First-principles data

diamond cubic silicon (Fd-3m, #227), (C_i + In_Si) complex, charge 0, spin 1/2, about Cs symmetry, nucleus: Si with 1 C at 1.81 Å and 3 Si at 2.33 to 2.39 Å, 1.81 Å from the atom with the most spin by PBEsol on HSE06 geometries (remark: sensitive to the k-mesh; rough, as it's sensitive to the k-mesh; the isotropic part lacks core polarization) -> isotropic part of the ²⁹Si hyperfine tensor 7.83 MHz, silicon-29 dipolar hyperfine coupling constant (A∥ − A_iso)/2 0.99 MHz
4H-SiC (P63mc), In on Si's site, 4H polytype, charge 0, spin 1/2, on the hexagonal site of Si, about C1 symmetry, nucleus: Si with 4 C at 1.86 to 1.89 Å, 5.01 Å from the atom with the most spin by r²SCAN on HSE06 geometries (remark: rough, as it's sensitive to the k-mesh; the isotropic part lacks core polarization) -> isotropic part of the ²⁹Si hyperfine tensor 14.7 MHz, silicon-29 dipolar hyperfine coupling constant (A∥ − A_iso)/2 -2.39 MHz